Simulation summary

| formula | space group | system | method | remark | result |
|---|---|---|---|---|---|
| bare monoclinic HfO2(-111) | - | etch step CF3I(g) → CF3 (on 1 Hf and 1 O) + I (on 2 Hf) (CF3I breaking its C-I bond), 1.31 nm² cell | r²SCAN+rVV10 | - | zero-point correction to the activation barrier (from the adsorbed state) -0.03 eV; zero-point correction to the transition-state energy (relative to the separated reactants) -0.01 eV; zero-point correction to the adsorption energy before reaction 0.02 eV; zero-point correction to the reaction energy (from the separated reactants to the product) 0.07 eV |
| α-cristobalite SiO2(101) with 2.4 OSiMe3 and 2.4 OH per nm² | - | C atom (in C7H6O; bonded to H, O and C, and to C of the surface) of reacted benzaldehyde (turned into C8H9O (with CH3 from the slab, on Si)), coverage 0.61 per nm² | HSE06 ΔSCF on r²SCAN+rVV10 geometries | its lab check passed, but had no case like this; one of several forms of this termination; other products may be lower | core-level C 1s binding energy (from the vacuum level of the adsorbate-free surface, calibrated to one measured line) 291.40 eV |
| the reaction PF3* → PF2* + F* on Si-terminated NiSi2(111) | - | - | r²SCAN+rVV10//rev-vdW-DF2 | not checked against measurements | reaction energy (each species adsorbed separately) -1.08 eV |
| Rh(CH3)(CO)2 adsorbed on the Rh(111) surface | - | - | rev-vdW-DF2 | - | shortest bond from adsorbate Rh to surface Rh 2.49 Å; shortest bond from adsorbate C to surface Rh 2.01 Å; longest Rh-C bond length within the adsorbate 2.04 Å; longest C-H bond length within the adsorbate 1.11 Å; Rh-O bond length within the adsorbate 2.21 Å; longest C-O bond length within the adsorbate 1.24 Å |
| 3C-SiC | F-43m | Pd on Si's site | HSE06 | - | distance from the Pd atom to its nearest neighbour, C (charge -1) 2.08 Å; displacement of the Pd atom from the lattice site (charge -1) 0.01 Å |
| Pt(111) with a terrace Cl density of 0.9 per nm² | - | etch step *PtCl3 + *Cl → PtCl4(g) (the Pt is an adatom, and takes Cl from the terrace), 1.07 nm² slab cell | transition-state theory on RPBE//r²SCAN+rVV10 | not checked against measurements; its electronic state is in doubt; the products lie above the transition state | log10 of the rate constant of crossing the barrier in s⁻¹ (25 °C) 3.2; log10 of the rate constant of crossing the barrier in s⁻¹ (250 °C) 7.3; log10 of the rate constant of crossing the barrier in s⁻¹ (600 °C) 9.4 |
| Si_Ta defect at a depth of 0.9 Å in N-terminated ε-TaN(10-11) | - | - | rev-vdW-DF2 | this method missed its lab check on pure metals | substitution energy (Si taken from solid Si, Ta returned to solid Ta) 1.73 eV; segregation energy (from the like site 3.3 Å deep, negative if this site is favored) -0.87 eV |
| reaction of adsorbed NbF5 with adsorbed H to form adsorbed NbF4 and adsorbed HF on the Si-terminated (10-12) facet of NbSi2 | - | - | harmonic transition-state theory on optB88-vdW//rev-vdW-DF2 | the same calculation in rev-vdW-DF2 missed its lab check on barriers; the saddle is only one stage's, and another may be higher; the barrier may be too low, as DFT didn't follow the whole path; DFT didn't follow the whole path | log10 of the forward rate constant in s⁻¹ (200 °C, per site at unit coverages) -6.6; log10 of the forward rate constant in s⁻¹ (300 °C, per site at unit coverages) -3.0; log10 of the forward rate constant in s⁻¹ (400 °C, per site at unit coverages) -0.5; log10 of the backward rate constant in s⁻¹ (300 °C, per site at unit coverages) 2.2 |